Computed values

Task: estimate the PBEsol+D3 result for Hg2ZnTe3(010) surface in Imm2, No. 44 (6.9-Å-thick slab).
Answer: ionization energy 4.99 eV

Q: What does DFT-PBEsol give for matlockite-type BaHCl(100) surface (6.5-Å-thick slab)?
A: The ionization energy is 4.42 eV.

Task: estimate the hybrid DFT (HSE06) result for In5GaN6(10-10) surface in P31m, No. 157 (10.4-Å-thick slab).
Answer: ionization energy 5.69 eV

When Bi2Te3 (R-3m) is measured, the ionisation energy is 5.3 eV (photoemission threshold).
Task: estimate the DFT (LDA) result for a two-dimensional crystal of tellurobismuthite (Bi2Te3) (thickness 1 layer).
Answer: ionization energy 5.42 eV